Bis(ethylcyclopentadienyl)ruthenium adsorbed on a full inhibitor layer of trimethoxy(propyl)silane (bound by Si(nPr)(OMe)3 + H* → SiC5H13O2* + CH4O; 2.8 per nm²), less one molecule per cell, on amorphous SiO2 film surface with an areal OH density of 4.1/nm² (1.45 nm² surface unit cell) was studied in transition-state theory on ωB97M-V//r2SCAN+rVV10 (remark: not checked against measurements; one patch of a glass that a learned potential made; the slab has a lower form; with estimated vibrations), where its Arrhenius activation energy of molecular desorption (250 °C) equals 0.82 eV, its log10 of the rate constant of molecular desorption in s⁻¹ (150 °C) equals 8.5, its log10 of the rate constant of molecular desorption in s⁻¹ (250 °C) equals 10.4 and its log10 of the rate constant of molecular desorption in s⁻¹ (350 °C) equals 11.6.
Within r2SCAN, sulfur impurity at the CSL Σ5 (310)[001] symmetric tilt boundary in fcc silver (1.07 nm² per solute atom) (remark: not checked against measurements) is found to have a free-surface segregation energy from a substitutional site in bulk Ag (negative if bound) (solute left where the cleavage finds it) of -1.41 eV.